We ran r²SCAN0 on Sr2Zr7O16 (R-3) and found that its E_form is -3.76 eV/atom.
When Bi28Mo2O47 (P1) is calculated with r²SCAN+U, the E_form is -1.42 eV/atom.
We ran r2SCAN meta-GGA on Pd₃Sb₃Sr₂ (Immm) and found that its E_form is -0.89 eV/atom.
We ran r2SCAN meta-GGA on Ru2HfSi (Fm-3m) and found that its E_form is -0.84 eV/atom.
When CuGa₂Lu (Cmcm) is calculated with r2SCAN meta-GGA, the E_form is -0.52 eV/atom.
We ran r²SCAN+rVV10 on B₆Ba₂O₁₃Zn₂ (P-1) and found that its E_form is -2.67 eV/atom.
When Bi₇Ge₈NbTe₂₀ (Cm) is calculated with r²SCAN+rVV10, the E_form is -0.15 eV/atom.
When Gd₂Ge₂O₇ (P1) is calculated with r2SCAN meta-GGA, the E_form is -2.77 eV/atom.
When Ba₃Bi₄O₁₂ (Im-3m) is calculated with r2SCAN meta-GGA, the E_form is -1.74 eV/atom.
We ran r2SCAN meta-GGA on Co₁₃Fe₄Nd₂ (R3m) and found that its E_form is -0.04 eV/atom.
When Ba₄Nb₉O₁₈Ti (P4/mmm) is calculated with r2SCAN meta-GGA, the E_form is -2.85 eV/atom.
We ran r2SCAN meta-GGA on Ni₂ThZn₉ (I4₁/amd) and found that its E_form is -0.29 eV/atom.